{"compound": "CmPN2", "space_group": "C2/c", "method": "r²SCAN", "net magnetisation [μB per formula unit]": 0.00}
{"compound": "CeCm₃N₄", "space_group": "Cmmm, orthorhombic", "method": "r²SCAN", "net magnetisation [μB per formula unit]": 0.00}
{"compound": "BeCrCm₃S₇", "space_group": "P6₃, hexagonal", "method": "r²SCAN", "net magnetisation [μB per formula unit]": 0.00}
{"compound": "YScCmSbO₇", "space_group": "Imma, orthorhombic", "method": "r²SCAN", "net magnetisation [μB per formula unit]": 0.00}
{"compound": "Ra4CmIr3O12", "space_group": "C2/m", "method": "r²SCAN", "net magnetisation [μB per formula unit]": 0.00}
{"compound": "Fr2NaCmI6", "space_group": "Fm-3m", "method": "r²SCAN+rVV10", "net magnetisation [μB per formula unit]": 7, "μ0M [T]": 0.18}
{"compound": "CmSeBr", "space_group": "P2₁/c, monoclinic", "method": "r²SCAN+rVV10", "net magnetisation [μB per formula unit]": 0.00}
{"compound": "PuCm2O6", "space_group": "P-3m1", "method": "r²SCAN+U", "net magnetisation [μB per formula unit]": 16, "μ0M [T]": 1.57, "spin polarization at the Fermi level [%]": 100}